Computed values

Q: What does GW (G₀W₀@PBE) give for SiC in P3m1 (+2% uniaxial strain along [1-100])?
A: The calculated minimum vertical band gap is 2.991 eV.
In experiments on unstrained SiC (3C, F-43m), the smallest direct gap is 6.0 eV (298 K).

Q: What does PBE0@PBE give for Ga2AlP3 in Imm2?
A: The calculated minimum vertical band gap is 3.335 eV.

Q: What does PBE give for Al3PAs2 in I-4m2?
A: The calculated minimum vertical band gap is 1.823 eV.

Task: estimate the HSE06@PBE result for tetragonal AlGeLiO$_{4}$ in I$\bar{4}$.
Answer: calculated minimum vertical band gap 6.199 eV